Simulation summary

r2SCAN+rVV10 predicts that tricarbonyl(trimethylenemethane)ruthenium adsorbed on a full inhibitor layer of (3-aminopropyl)triethoxysilane (bound by APTES + H* → SiC7H18NO2* + C2H6O; 1.4 per nm²) on a-SiO2 with a surface OH coverage of 4.1 per nm² (supercell area of 1.45 nm²) (remark: not checked against measurements; one patch of a glass that a learned potential made; the slab has a lower form) has a molecular adsorption energy (negative if bound) of -0.64 eV.